First-principles data

crystal  space group  theory  remark  mixing enthalpy with respect to P4/nmm MnGaGe and P4/nmm MnAlGe [meV per atom]
Mn<sub>4</sub>AlGa<sub>3</sub>Ge<sub>4</sub>  I4mm, tetragonal  HSE06 hybrid DFT  doubtful  2.849